Computed values

DFT-r2SCAN run on cubic Mo (molybdenum) (space group Im-3m), pair of substitutional tungsten (replacing molybdenum) and interstitial oxygen atoms, 108-site cell, 1.94 Å separation, no common host neighbours, O with 4 Mo neighbours (remark: not checked against measurements) finished: binding energy (positive if they attract) = -0.185 eV
PBEsol ΔSCF on r²SCAN+rVV10 geometries run on hydroxylated α-cristobalite SiO2(101) (single silanols, 4.9 OH/nm²), C atom (in C16H36MgN4; bonded to 3 H and C; C-C 1.52 Å; one of 8 alike) of reacted bis(N,N'-diisopropylacetamidinato)magnesium (turned into C16H36MgN4 (with H2 from the slab, on O)), θ = 0.61 nm⁻² (remark: not checked against measurements; other products may be lower) finished: core-level C 1s binding-energy shift (relative to C bonded to 3 H and C in gaseous Mg(iPr-amd)2, a mean over 8 such atoms) = 0.47 eV
RPBE//rev-vdW-DF2 run on Si3H8* dissociating to SiH3SiH2SiH2* + H* on Ni/Si-terminated NiSi(111) at 0.6 iPr-dad/nm², 1.54 nm² cell, iPr-dad: 1,4-diisopropyl-1,4-diazabutadiene (remark: not checked against measurements; an adsorbed state may be short-lived) finished: reaction energy (each species adsorbed separately) = -1.00 eV
DFT-r2SCAN run on amorphous ternary oxide containing indium and gallium in a mole ratio of 1 to 5, Ga atom (bonded to 4 O at 1.87 to 1.99 Å), pristine, quenched model 3 (remark: such values missed their lab check; a learned potential made the glass) finished: quadrupole coupling C_Q of ⁷¹Ga = 30.3 MHz, field-gradient asymmetry η = 0.62
DFT-PBEsol run on cubic Ir (iridium) (space group Fm-3m), manganese as a solute on the (111) face, surface: vicinal (332) (unreconstructed), step: B (close-packed, triangular microfacet), terrace width: 12.5 Å, coverage: 1 Mn/8.1 Å of step, configuration: step-attached adatom (remark: converged only to about 0.04 eV) finished: change in the work function from the clean surface's = -0.25 eV
LAK ΔSCF on r²SCAN geometries run on orthorhombic-phase Hf0.5Zr0.5O2 with TiN(111) top and bottom electrodes and 5.6 O atoms added per nm², O atom (bonded to 2 Hf at 2.03 to 2.16 Å and 1 Zr at 2.05 Å; 2.9 Å from the defect's centre; 4.2 Å into the orthorhombic Hf0.5Zr0.5O2 from the electrode's outer plane that the polarization points away from) at Al on Zr's site (3.1 Å into the orthorhombic Hf0.5Zr0.5O2 from the electrode's outer plane that the polarization points away from) in a stack (remark: atoms' shifts narrowly missed their lab check; one small model of the interface; the oxide has a head-to-head domain wall; the oxide's binding energies are probably too high) finished: core-level O 1s binding energy (from the Fermi level, calibrated to one measured line) = 531.20 eV
DD-PBE0 run on F_O in a-InGaZnO4 (cooling rate 3 K/ps), parent site O, CN = 4: Zn (1.97 Å), In (2.10, 2.27, 2.45 Å) (remark: a learned potential made the glass; not checked against measurements; one site in one model) finished: Fermi level, counted upwards from the conduction band minimum, at which the ion takes two electrons and parts into a neutral O vacancy and a distant ion (charge +1) = 0.37 eV
DFT-r2SCAN run on In-Ga-Zn oxide (amorphous, 2:1:3 metal atomic ratio), Zn atom (bonded to 4 O; 2.70 Å from the defect) at an O vacancy holding two H (charge 0; as two H on metals; the missing O was bonded to 3 In and 1 Zn; nearest metals In at 2.0 Å, In at 2.1 Å, Zn at 2.5 Å, In at 2.6 Å and Zn at 3.2 Å) (remark: such values missed their lab check; a learned potential made the glass; the sign means little, as η is near 1) finished: quadrupole coupling C_Q of ⁶⁷Zn = 21.3 MHz, field-gradient asymmetry η = 0.95